First-principles data

At the r2SCAN+rVV10 level, W_n (n = 3) on O-precovered Mo(110) (½ ML O in threefold hollows, 2×1 periodicity) (energetically lowest form found, including reactive binding to the surface) (remark: it reacts with the surface, and a lower structure may well be missing) shows a shortest W-W distance within the cluster of 2.91 Å, a shortest distance to a surface O atom of 1.82 Å, a net Bader charge on the cluster of 3.03 e, a net Hirshfeld spin moment on the cluster of 0.0 μB and an adhesion energy against the free cluster frozen in this shape (positive if bound) of 17.78 eV.
At the r2SCAN meta-GGA level, an O atom (bonded to 2 In and 2 Zn; 2.66 Å from the defect) at an O vacancy holding two H (charge 0; as two H on metals; the missing O was bonded to 2 In, 1 Ga and 1 Zn; nearest metals Zn at 1.7 Å, Ga at 2.0 Å, In at 2.8 Å, In at 2.8 Å and In at 3.2 Å) in amorphous In-Ga-Zn oxide (In:Ga:Zn = 3:2:1) (remark: such values missed their lab check; a learned potential made the glass; includes a lasting rearrangement of the glass) shows a quadrupole coupling C_Q of ¹⁷O of -2.22 MHz and a field-gradient asymmetry η of 0.62.
At the r2SCAN+rVV10 level, O on N's site beside O on N's site in free-standing monolayer h-BN (remark: depends on the cell's size; not checked against measurements) shows a formation energy when neutral (from O2 gas and N2 gas) of 0.83 eV.
According to transition-state theory on PBEsol with r2SCAN+rVV10's prefactor, an isolated Rh adatom at the A-type step (square microfacet) of Ag(111) (remark: the same calculation in r2SCAN+rVV10 missed its lab check on barriers; the adatom is metastable, as it's lower once it enters or rearranges the surface; only a scale, as the barrier is under 3 kT) has a rate per path of hopping on the terrace (250 °C) of 1.4e+11 s⁻¹ and a rate per path of hopping on the terrace (400 °C) of 2.3e+11 s⁻¹.
At the ωB97M-V//ωB97X-D3(BJ) level, gaseous As(iPr)2 (name: diisopropylarsenic) (remark: not checked against measurements) shows an adiabatic electron affinity of 0.93 eV.
According to r2SCAN on HSE06 geometries, Ga_Hf–Sc_Hf in ordered Hf₀.₅Zr₀.₅O₂ (#7) (polar orthorhombic phase, Hf and Zr in alternate (001) planes, charge -1, spin 1/2, about C1 symmetry, nucleus: Zr with 7 O at 2.02 to 2.34 Å, 2.34 Å from the atom with the most spin) (remark: this charge is never the stable one; the isotropic part lacks core polarization; in a test radical the isotropic part was over 25% off the all-electron value) has an axial ⁹¹Zr hyperfine coupling b (A∥ = a + 2b) of -0.41 MHz.
According to PBEsol on HSE06 geometries, an Au_Si center in 4H-SiC (4H polytype, charge +1, spin 1, on the hexagonal site of Si, about Cs symmetry, nucleus: C with 3 Si at 1.87 to 1.90 Å and 1 Au at 2.09 Å, 3.45 Å from the atom with the most spin, mean of 2 alike) (remark: the ground state is unsure) has an isotropic ¹³C hyperfine coupling a of 3.80 MHz, an axial ¹³C hyperfine coupling b (A∥ = a + 2b) of 5.46 MHz and a net spin on the atom (in its Voronoi cell) of 0.146 electrons.
At the r2SCAN meta-GGA level, an O atom (bonded to 3 Ga; 3.00 Å from the defect) at interstitial H (charge +1; as a hydroxyl; nearest metals Ga at 2.5 Å, Ga at 2.5 Å, Ga at 2.8 Å, Ga at 2.8 Å and In at 3.0 Å) in a-InGaZnO (In:Ga:Zn = 1:4:1) (remark: not checked against measurements; a learned potential made the glass; without the cell's charged background, about 0.2 eV higher per unit of positive charge; with the core hole its sign may differ) shows an initial-state O 1s binding-energy shift (relative to its element's mean in the defect-free film) of 0.02 eV and an initial-state O 1s binding-energy shift (relative to the same atom without the defect) of 0.08 eV.
At the r2SCAN meta-GGA level, an additional F atom in a-Ta₅₀C₂₅N₂₅ (mean of the supercells, without zero-point correction) (remark: not checked against measurements; a site's energy may be too low, if the glass itself settled; a most stable site has a host atom moved to another place, and a lower one may have been missed; the glass itself settled at a site, which makes this unsure; a learned potential made the glass) shows a solution energy at the most stable site (per atom, from F2 gas) of -3.90 eV.
At the PBEsol on HSE06 geometries level, an Os_Zr center in monoclinic ZrO₂ (charge 0, spin 1, about C1 symmetry, nucleus: Os with 6 O at 1.92 to 2.15 Å, part of the defect and with the most spin) (remark: transition-metal guests' couplings missed their lab check; the orbital term is left out, and may be large; the isotropic part lacks core polarization) shows an axial ¹⁸⁹Os hyperfine coupling b (A∥ = a + 2b) of 44.9 MHz.
At the PBE0-D3(BJ) on r2SCAN+rVV10 geometries level, the reaction Si-O + H2S → Si-SH + H-O of one molecule with one Si-O bond in La₂Si₂O₇ in the amorphous state (single site picked for low TS energy, d(Si–O) = 1.61 Å, attacked Si coordination 4 O, leaving O coordination 1 Si + 2 La, angles to the bond at that O = 99°, 109°) (remark: not checked against measurements; a learned potential made the glass; other bonds change too; the search is unsure in glasses with a metal) shows an energy of the molecule beside the bond before it reacts (relative to the free gas and the empty glass) of 0.91 eV.
According to PBEsol ΔSCF on r2SCAN+rVV10 geometries, a surface Si atom (bonded to 3 N, and to C of the adsorbate; 0.5 Å above the adsorbate-free surface's top heavy atom) beside reacted ZnEt2 (split into C2H5Zn (on N) and C2H5 (on Si)) on β-Si₃N₄ (101̄0) surface without adsorbates (0.76 nm⁻² coverage) (remark: its lab check passed, but had no case like this; other products may be lower) has a core-level Si 2p3/2 binding energy (from the vacuum level of the adsorbate-free surface, calibrated to one measured line) of 107.08 eV and a core-level Si 2p3/2 binding-energy shift (relative to the substrate's own line) of -0.19 eV.